Simulation summary

## Sn3Ta2Ti3Zr in Amm2, orthorhombic
PBEsol results
bulk modulus: 142 GPa

## Cd3SSe5Zn3 in Cm, monoclinic
Stillinger-Weber (force field) results
bulk modulus: 62 GPa

## rock salt quicklime in Fm-3m, cubic
PBEsol results
bulk modulus: 116 GPa
measured: bulk modulus = 111 GPa (halite, static compression)

## AgCu2In2Ni in P3m1, trigonal
r²SCAN results
bulk modulus: 117 GPa

## AuBi3O6 in P2/m, monoclinic
SevenNet-l3i5+D3(BJ) (machine-learned potential) results
bulk modulus: 78 GPa

## In2Mg in I4/mmm, tetragonal
PBEsol results
bulk modulus: 45 GPa

## Al5NbPt2 in I4/mmm, tetragonal
MACE-MPA-0 (machine-learned potential) results
bulk modulus: 141 GPa

## Ge2LaPtSi in I4mm, tetragonal
HISS results
bulk modulus: 121 GPa

## chalcopyrite copper aluminum diselenide
r²SCAN results
bulk modulus: 72 GPa
measured: bulk modulus = 84 GPa (chalcopyrite)

## SSeZn2 in I-42d, tetragonal
PBEsol results
bulk modulus: 72 GPa

## Hf2Mn in I4/mmm
HSE06 results
bulk modulus: 129 GPa

## As2SiZr6 in P-62m, hexagonal, at the lattice parameters of Zr6SiSb2
r²SCAN results
bulk modulus: 89 GPa

## AsLa2Te in Cmme, orthorhombic
PET-MAD-S 1.6 (machine-learned potential) results
bulk modulus: 57 GPa

## LaLuRb2Te4 in P2/m, monoclinic
PBEsol results
bulk modulus: 29 GPa

## La3Ni2Ge2 in Immm
PET-OMat-S (machine-learned potential) results
bulk modulus: 63 GPa

## Cu2Rh in Cmcm, orthorhombic, at the lattice parameters of NiCu2
r²SCAN results
bulk modulus: 331 GPa